formula & symmetry & system & theory & remark & result \\
\hline
hexagonal CuNiTa (11-20) surface & P-6m2 & thickness t = 6.2 Å & rMS-RPBEl & - & N(E) within ~0.2 eV of E$_{F}$ 1.091 states/eV per atom \\
MnPt3Cu & Cmcm & (110) surface, 7.6 Å film & r2SCAN+rVV10 & not the ground state & N(E) within ~0.2 eV of E$_{F}$ 0.633 states/eV per atom; spin polarization P close to the Fermi level 10.06 %; largest local magnetic moment (spin contribution) 4.329 Bohr magnetons \\
orthorhombic NiPd$_{5}$GeSi$_{2}$ (010) surface & Amm2 & thickness t = 11.3 Å & GGA-PBEsol & - & N(E) within ~0.2 eV of E$_{F}$ 0.267 states/eV per atom \\
monoclinic Cu$_{4}$Pt$_{2}$La$_{3}$ & C2/m & - & BEEF-vdW & - & N(E) within ~0.2 eV of E$_{F}$ 0.681 states/eV per atom \\
tetragonal AgAuScY (110) surface & P4mm & thickness t = 7.3 Å & r²SCAN & - & N(E) within ~0.2 eV of E$_{F}$ 0.879 states/eV per atom \\
Sc2ZrGa2 & P4/mbm & - & r2SCAN+SOC & - & N(E) within ~0.2 eV of E$_{F}$ 1.141 states/eV per atom \\
PtCa$_{2}$As$_{2}$ & - & film, in (001) orientation,, ≈10-Å-thick layer with the outermost As substituted by Sb, indices in the ordered crystal's lattice basis & HSE & - & N(E) within ~0.2 eV of E$_{F}$ 0.329 states/eV per atom \\
ZrCuGe & Pnma & (001) surface, 11.0 Å film & GGA-PBEsol & - & N(E) within ~0.2 eV of E$_{F}$ 0.697 states/eV per atom \\
trigonal Pt$_{2}$RhMg$_{3}$ (10-10) surface & P-3m1 & thickness t = 7.6 Å & optB88-vdW & - & N(E) within ~0.2 eV of E$_{F}$ 0.462 states/eV per atom \\
orthorhombic Al$_{5}$GaLa$_{2}$ & Amm2 & - & N12 & doubtful & N(E) within ~0.2 eV of E$_{F}$ 0.317 states/eV per atom \\
tetragonal Co$_{2}$Sr$_{3}$O$_{4}$Cl$_{2}$ (101) surface & I4/mmm & thickness t = 11.4 Å & GGA-PBEsol & doubtful & N(E) within ~0.2 eV of E$_{F}$ 0.540 states/eV per atom \\
Ir2CoPt & R3m & (11-20) surface, 8.1 Å film & GGA-PBEsol & - & N(E) within ~0.2 eV of E$_{F}$ 1.367 states/eV per atom; spin polarization P close to the Fermi level -13.95 %; largest local magnetic moment (spin contribution) 1.944 Bohr magnetons \\